Simulation summary

Q: What does r2SCAN molecular dynamics give for the recoil ejection of HfCl from the surface of surface-chlorinated monoclinic HfO<sub>2</sub>(-111), Cl coverage 2.3 terminal + 6.9 bridging per nm² (kick along the outward normal to the group HfCl as a whole with ligands that it shared with its neighbours, which has 6 Hf-O, 1 Hf-Cl and 1 Cl-Hf bonds to the surface and whose Hf lies 2.88 Å below the highest atom, 1.31 nm² cell at 0 K, one trajectory after a recoil of 15.58 eV, the departing fragment being the kicked atoms with any ligands that hung on them, less any that have broken away) (remark: may be off, as the trajectory didn't conserve energy well)?
A: The fragment magnetic moment from atomic-sphere integration, t = 15.01 fs is 0.00 Bohr magnetons, the fragment magnetic moment from atomic-sphere integration, t = 30.64 fs is 0.00 Bohr magnetons, the fragment magnetic moment from atomic-sphere integration, t = 47.69 fs is 0.00 Bohr magnetons, the fragment magnetic moment from atomic-sphere integration, t = 65.69 fs is 0.00 Bohr magnetons, the fragment magnetic moment from atomic-sphere integration, t = 86.69 fs is 0.00 Bohr magnetons and the fragment magnetic moment from atomic-sphere integration, t = 107.69 fs is 0.00 Bohr magnetons.